Computed values

At the WC level, LiYNiSn in F-43m (remark: without LO-TO splitting) shows a highest Γ-point phonon frequency of 372 cm⁻¹. At the PBEsol level, Zn2AlNO2 in Cmc21 (remark: without LO-TO splitting) shows a highest Γ-point phonon frequency of 769 cm⁻¹.